rev-vdW-DF2 run on hydroxylated monoclinic HfO2(-111), with 2.3 terminal OH, 2.3 bridging OH and 2.3 H2O per nm², band of the wag of OH2 bonded to Hf (mixed with the rock of OH2 bonded to Hf; bend of OH bonded to two Hf; the lower in wavenumber of 2 such; one mode per cell), 1.3 nm² cell (remark: not checked against measurements) finished: out-of-plane IR intensity per cell = 100 km/mol